| Formula | Symmetry | System | Theory | Remark | Result |
|---|---|---|---|---|---|
| Ta₄N₃ (tantalum nitride) | I4/mmm | Pdᵢ diffusion, vacancy-ordered rock-salt structure | r2SCAN | not checked against measurements; the ideal crystal is unstable in this method | barrier to migration parallel to the (001) plane 4.13 eV; upper bound on the barrier to 3D long-range migration, Em 4.53 eV; formation energy of the highest transition state for Pd migration, referenced to bulk Pd 8.96 eV |
| aluminum | Fm3̄m | Pᵢ diffusion | PBEsol + harmonic transition-state theory on rescaled r2SCAN geometries and vibrations | not checked against measurements; the barrier differs much at the rougher settings that chose the path; most of the impurity would be trapped at vacancies, so a measured diffusivity would be lower | log₁₀ D (D in m²/s) at 100 °C -9.9; log₁₀ D (D in m²/s) at 400 °C -8.9; log₁₀ D (D in m²/s) at 800 °C -8.5; diffusion activation energy Q (from the slope of the Arrhenius plot at 400 °C) 0.16 eV; base-10 logarithm of the Arrhenius prefactor for diffusion in m²/s at 400 °C -7.7 |
| wurtzite aluminum nitride | P6₃mc | Ca_Al–Zn_Al pair, charge +1, spin 3/2, about Cs symmetry, nucleus: Al with 4 N at 1.86 to 1.90 Å, 1.9 Å from the atom with the most spin, mean of 2 alike, the lower in isotropic coupling's size of 2 such | DD-PBE0 on HSE06 geometries | a state with opposed spins is lower; the ground state is unsure | e²qQ/h of ²⁷Al 6.59 MHz; integrated spin magnetization in the atom's Voronoi volume -0.004 electrons |
| a-InGaZnO₄ (low density, 4.75 g/cc) | - | Zn atom (bonded to 4 O; 3.59 Å from the defect) at two interstitial H from a split H2 (charge 0; as one H on metal and a hydroxyl; the metals nearest to either H are Zn at 1.9 Å, In at 1.9 Å, Ga at 2.4 Å, In at 2.5 Å and Zn at 3.2 Å) | LAK on r2SCAN geometries | such values missed their lab check; a learned potential made the glass | ⁶⁷Zn quadrupolar coupling constant C_Q -17.3 MHz |
| uncovered In₀.₅Ga₀.₅As (110) crystal face | - | etch step CH3Cl(g) → CH3 (on 1 As) + Cl (on 1 In) (CH3Cl breaking its C-Cl bond), supercell cross-section 1.46 nm² | HSE06-D3(BJ)//r2SCAN+rVV10 | not checked against measurements; the alloy is an ordered stand-in | adsorption energy E_ads before reaction (negative = exothermic) -0.61 eV; energy of reaction (infinitely separated reactants to product) -1.52 eV |
| the reaction SiH3CH3* → SiH2CH3* + H* on Si-terminated IrSi(011) (axes b < a < c) precovered with 2.5 CH2CHCH2 per nm² | - | 1.57 nm² cell | rev-vdW-DF2 | not checked against measurements | surface reaction energy ΔE, each adsorbate in its own cell -1.98 eV |
| amorphous indium gallium zinc oxide with an atomic ratio of In:Ga:Zn = 3:2:1 | - | O atom (bonded to 3 In and 1 Zn at 2.01 to 2.26 Å), quenched structure 6, no defects | LAK on r2SCAN geometries | such values missed their lab check; a learned potential made the glass | ¹⁷O quadrupolar coupling constant C_Q 2.43 MHz |
| NH₂ adsorbate on fluorinated MgO(111), σ(bridging F) = 13.1 nm⁻² | - | coverage 1.09 × 10¹⁴ cm⁻², molecular state | r2SCAN+rVV10 | - | q_ads (Bader, net) 0.01 e; vacuum level shift upon adsorption -0.17 eV; absolute Hirshfeld spin moment of the adsorbate 0.96 μ_B |
| bare CoSi2(111), ending in a Si-Co-Si trilayer | - | ordered monolayer of the phosphonic acid C4H11O3P (R-PO(OH)2 → RPO3H* + ½ H2, R = butyl), 2-molecule cell, 3.28 molecules/nm² | rev-vdW-DF2 | not checked against measurements | surface work function prior to functionalisation 5.32 eV |
| amorphous In-Ga-Zn oxide (In:Ga:Zn = 2:1:2) | - | O atom (bonded to 2 In and 1 Ga at 1.90 to 2.11 Å), defect-free, quenched sample 7 | LAK on r2SCAN geometries | such values missed their lab check; a learned potential made the glass | ¹⁷O quadrupolar coupling constant C_Q 3.82 MHz |
| H abstraction from adsorbed Mo((CH₃)₃CN)2(N(CH₃)₂)2, giving Mo(CH₃C(CH₂)(CH₃)N)((CH₃)₃CN)(N(CH₃)₂)2* and H*, on Mo(110) at a CO precoverage of 4.6 nm⁻² | - | cell cross-section 1.75 nm^2 | rev-vdW-DF2 | this method missed its lab check on clean surfaces' barriers | activation energy from the adsorbed reactant 0.70 eV; ΔEa,app (covered − clean), with gas-phase reference states -0.08 eV |
| gaseous 1,3-C4H6 | - | name: 1,3-butadiene | binary-encounter-Bethe (BEB) theory on G0W0 levels//ωB97X-D3(BJ) | not checked against measurements | k_ion (Maxwellian electrons, kBT = 2 eV) 2.9e-16 m³/s; k_ion (Maxwellian electrons, kBT = 3 eV) 2.2e-15 m³/s; k_ion (Maxwellian electrons, kBT = 5 eV) 1.4e-14 m³/s; k_ion (Maxwellian electrons, kBT = 10 eV) 7.2e-14 m³/s |